Simulation summary

Q: What does DFT (PBE) give for Ir5Cu4Zn (P4/n)?
A: The mass density is 15.67 g/cm3, the ΔE vs. competing phases is 50 meV atom⁻¹, the cohesive energy per atom is 5.17 eV atom⁻¹ and the DOS(E_F) is 0.67 per eV per atom.